Computed values

formula & symmetry & theory & remark & static ε_r \\
\hline
CdZn₇S₇Se & P3m1 & GGA-PBEsol & doubtful & 9.5 \\
CsRbBr₂F₂ & I4mm & GGA-PBEsol & - & 9.5 \\